DFT-PBEsol predicts that rhombohedral Li6AgZn [#166] has a density of states within about 0.4 eV of the Fermi level of 0.417 states/eV per atom.

DFT-PBEsol predicts that a substitutional platinum impurity at the nickel site (Pt_Ni) in orthorhombic PdNiGeSi [#26] (sublattice concentration 1/8) has a density of states within about 0.4 eV of the Fermi level of 0.288 states/eV per atom.

DFT-r2SCAN gives hexagonal NbWSe2Te2 [#187] (remark: doubtful) a density of states within about 0.4 eV of the Fermi level of 0.476 states/eV per atom.

DFT-PBEsol predicts that a substitutional arsenic impurity at the silicon site (As_Si) (site 7 of 7) in rhombohedral ordered Sn0.3Si0.7 [#160] (x_As = 4.76%) has a density of states within about 0.4 eV of the Fermi level of 0.132 states/eV per atom.

DFT-PBEsol gives a neutral missing nickel atom (V_Ni) in cubic NiCu2Al [#216] (32 atoms/cell) a density of states within about 0.4 eV of the Fermi level of 0.386 states/eV per atom.

r²SCAN+D3(BJ)-ATM predicts that a neutral missing tantalum atom (V_Ta) in monoclinic BiTaS4 [#8] (36 atoms/cell) has a density of states within about 0.4 eV of the Fermi level of 0.190 states/eV per atom.

PW91 predicts that Ti3Mo3Ga4 [Amm2] has a density of states within about 0.4 eV of the Fermi level of 0.507 states/eV per atom.

DFT-PBE gives Mg substituting for Ti in FeB-type TiSi [Pnma] (25% Mg) a density of states within about 0.4 eV of the Fermi level of 0.552 states/eV per atom.

PBE+D3(BJ) predicts that hexagonal W4Sn3MoS16 [#187] has a density of states within about 0.4 eV of the Fermi level of 0.169 states/eV per atom and an energy of mixing from WMoS4 and WSnS4 in the P-6m2 structure of 65.39 meV/atom.

DFT-PBEsol gives a substitutional niobium impurity at the molybdenum site (Nb_Mo) (site 2 of 2) in trigonal ordered W0.25Mo0.75N [#164] (sublattice concentration 1/12) a density of states within about 0.4 eV of the Fermi level of 0.377 states/eV per atom.

DFT-r2SCAN gives orthorhombic ordered W0.125Mo0.875N [#25] a density of states within about 0.4 eV of the Fermi level of 0.376 states/eV per atom.

PBE+D3(BJ) gives rhombohedral ordered In0.5Al0.5As0.5Sb0.5 [#160] a density of states within about 0.4 eV of the Fermi level of 0.443 states/eV per atom.

DFT-r2SCAN gives a neutral missing germanium atom (V_Ge) in A15 Ta3Ge [#223] (32 atoms/cell) a density of states within about 0.4 eV of the Fermi level of 0.920 states/eV per atom.

DFT-r2SCAN predicts that Co2PtNiAl4 [Amm2] has a density of states within about 0.4 eV of the Fermi level of 0.242 states/eV per atom, a spin polarisation near the Fermi level of 19.46 % and a largest spin moment on one atom of 1.172 μB.

DFT-PBE predicts that neutral antisite silicon on the germanium sublattice (Si_Ge) in rhombohedral ordered Si0.5Ge0.125Sn0.375 [#160] (32 atoms/cell) has a density of states within about 0.4 eV of the Fermi level of 0.144 states/eV per atom.

r²SCAN+SOC predicts that a substitutional lead impurity at the hafnium site (Pb_Hf) in rhombohedral HfZrCN [#160] (sublattice concentration 1/7) has a density of states within about 0.4 eV of the Fermi level of 0.232 states/eV per atom.